{"formula": "AgInAsCl", "sg": "P3m1", "case": "+2% biaxial strain in the (0001) plane", "xc": "PBEsol", "average volume per atom [Å³ per atom]": 27.9}
{"formula": "CrMnP", "sg": "P4/nmm", "xc": "PET-OMat-S (machine-learned potential)", "bulk elastic modulus [GPa]": 141}
{"formula": "GaB₂N₂P", "sg": "P3m1", "xc": "GLLB-SC", "electron band mass [m₀]": 0.34}
{"formula": "SrCaTi₂O₆", "sg": "I-42m", "case": "+1.6% equibiaxial strain in (001)", "xc": "rigid-ion Morse (force field)", "average volume per atom [Å³ per atom]": 11.9}
{"formula": "Cs₂TlBiBr₆", "sg": "Fm-3m", "case": "-1.6% equibiaxial strain in (001)", "xc": "PBE", "m_h* (harmonic average over directions) [m₀]": 0.164, "elastic strain energy [meV/atom]": 2.833, "average in-plane stress (tensile positive) [GPa]": -0.638}
{"formula": "MoMn", "sg": "Cmmm", "case": "+0.5% uniaxial strain along [100]", "xc": "PBEsol", "longest Mn–X distance (X = first-shell neighbor) [Å]": 3.085, "⟨ε_⊥⟩ [%]": -0.186}
{"formula": "Pd₃Bi₂AlI₂", "sg": "I-4m2", "case": "1.5 GPa", "xc": "PBE+D3(BJ)", "electronic DOS in a window of about ±0.2 eV centered on the Fermi energy [states/eV per atom]": 0.367}
{"formula": "SnMoSe₄", "sg": "P-6m2", "case": "biaxially strained by +2.25% in the (0001) plane, cell otherwise fixed", "xc": "r2SCAN", "electronic DOS in a window of about ±0.2 eV centered on the Fermi energy [states/eV per atom]": 0.203}